Simulation summary

We ran r2SCAN on WCo$_{3}$ (I4/mmm) and found that its field gradient Vzz (W) is -0.64 ×10²¹ V/m² and its field gradient's asymmetry (W) is 0.00.
When LaRu$_{2}$PdGa$_{4}$ (R$\bar{3}$m) is calculated with r2SCAN, the reflectance (450 nm) is 47 %, the reflectance (550 nm) is 48 %, the reflectance (633 nm) is 51 % and the reflectance (650 nm) is 52 %.
When Ba$_{2}$BiI (R$\bar{3}$m) is calculated with r2SCAN+rVV10, the hole mass (in the ab plane) is 1.6 m_e and the hole mass (along c) is 2.5 m_e.
We ran r2SCAN on CoGa$_{2}$ (Cmcm) and found that its resistivity times mean free path along worst axis is 67.9 ×10⁻¹⁶ Ω m².
When BaAlSbS4 (P21/m) is calculated with r2SCAN+rVV10, the bulk modulus is 22 GPa.
When Sc$_{2}$PdGa$_{2}$ (C2/m) is calculated with r2SCAN, the resistivity times mean free path along worst axis is 43.4 ×10⁻¹⁶ Ω m².
When Ac2AgPuO8 (P-1) is calculated with r2SCAN, the mean Bader charge (Ag) is 1.13 e, the mean Bader charge (Ac) is 2.34 e, the mean Bader charge (Pu) is 2.76 e and the mean Bader charge (O) is -1.07 e.
When FePt$_{8}$Al$_{2}$ (C2/m) is calculated with r2SCAN, the volume is 14.8 Å³/atom.
When Fe2CoPd3 (Cmmm) is calculated with r2SCAN, the unscreened plasma energy of free electrons is 6.14 eV, the least unscreened plasma energy over polarisations is 5.81 eV, the plasmonic quality −ε1/ε2 at 633 nm is 0.29, the sunlight absorbed by an opaque piece is 34 %, the daylight through a 10 nm film is 19 % and the width of hyperbolic range is 0.00 eV.
We ran r2SCAN on ScCu$_{2}$Zn$_{10}$ (Fmmm) (remark: metallic, and in good metals electrons carry most of the heat) and found that its bulk over shear modulus is 2.09, its longitudinal sound speed is 4.81 km/s, its transverse sound speed is 2.60 km/s, its mean sound speed is 2.90 km/s, its Debye temperature is 357 K and its minimum lattice thermal conductivity is 0.95 W/(m K).
We ran r2SCAN on YIrGe (P-62m) and found that its colour CIELAB (L*) is 70, its colour CIELAB (a*) is 6, its colour CIELAB (b*) is 1 and its colour CIELAB (C*) is 6.
When K3PbCe2S6 (C2/m) is calculated with r2SCAN+rVV10, the nearest neighbours (Ce–S) is 2.80 Å, the nearest neighbours (Pb–S) is 2.97 Å and the nearest neighbours (K–S) is 3.11 Å.
When Rb$_{3}$NiH$_{5}$ (P4/mbm) is calculated with r2SCAN, the volume is 19.0 Å³/atom.
We ran r2SCAN on Nb$_{2}$BN (Cmcm) and found that its reflectance (450 nm) is 47 %, its reflectance (550 nm) is 47 %, its reflectance (633 nm) is 50 % and its reflectance (650 nm) is 50 %.
When Hf$_{6}$FeSb$_{2}$ (P$\bar{6}$2m) is calculated with r2SCAN, the volume is 20.6 Å³/atom.
We ran r2SCAN on Ta$_{5}$VIr$_{2}$ (P$\bar{4}$m2) and found that its resistivity times mean free path along worst axis is 18.3 ×10⁻¹⁶ Ω m².